Formula	Symmetry	Method	Wavelength (dip in reflectance) [nm]	Reflectance (dip in reflectance) [%]
TaCoGa2	P4/mmm	r²SCAN	400	42
YAuZn2	Cmcm	r²SCAN	530	47